First-principles data

## SiSe2 (space group Ibam), ε = +1.5% along [100], all other strain components zero
HSE06+D3 results
calculated band gap: 3.0 eV
experiment: unstrained SiSe2 (phase not stated): band gap = 2.4 eV

## Mg4SSe2Te (space group Pmm2), pressurized to 2 GPa
r²SCAN results
remark: doubtful
hole mass (harmonic mean over directions): 0.652 m_e

## Co3Pt (space group I4/mmm), uniaxial [001] strain of -1.5%
r²SCAN results
density of states within about 0.2 eV of the Fermi level: 0.899 states/eV per atom
spin polarisation near the Fermi level: -70.43 %
largest spin moment on one atom: 2.006 μB

## ZnCu3S4 (space group P-43m)
HSE results
calculated band gap: 0.0 eV

## LaFeSi3 (space group I4mm), ε = -4.5% along [110], all other strain components zero
vdW-DF results
density of states within about 0.2 eV of the Fermi level: 0.447 states/eV per atom

## B2 CoAl
LDA+SOC results
density of states within about 0.2 eV of the Fermi level: 0.477 states/eV per atom
mean Fermi velocity: 2.840 10⁵ m/s

## MgMn2SSe2 (space group Imm2)
GGA-PBEsol results
remark: not the ground state
formation energy: -0.6 eV/atom

## NbNi4Pd2Zn (space group P-4m2)
LAK results
calculated band gap: 0.0 eV

## LaCoSi (space group P4/nmm)
MACE-MPA-0 (machine-learned potential) results
volume: 20 Å³/atom

## PbCO3 (space group Pmmn)
r²SCAN+rVV10 results
median energy of the optical transitions: 7.583 eV

## NaLi3Au4Br8 (space group R-3m), (0001) in-plane biaxial strain of +1.2%
PET-MAD-S 1.6 (machine-learned potential) results
volume: 28 Å³/atom

## Li2MnZrSe4 (space group P2/m), AFM stacking of FM (010) layers
r²SCAN results
net magnetic moment: 0.0 μB/atom

## MnAg3 (space group P4/mmm)
SOGGA results
net magnetic moment: 0.0 μB/atom

## SrCaMg2Ag4 (space group Pmm2)
PET-MAD-S 1.6 (machine-learned potential) results
volume: 25 Å³/atom

## RhPdAs (space group P4/nmm), uniaxial [100] strain of -0.8%
r²SCAN results
density of states within about 0.2 eV of the Fermi level: 0.144 states/eV per atom
energy relative to the unstrained cell: 0.378 meV/atom
uniaxial stress, positive in tension: -1.042 GPa

## Cu4AlGaO7 (space group P63/mmc)
SevenNet-0 (machine-learned potential) results
lowest optical phonon at the zone centre (negative if imaginary): 14.38 cm⁻¹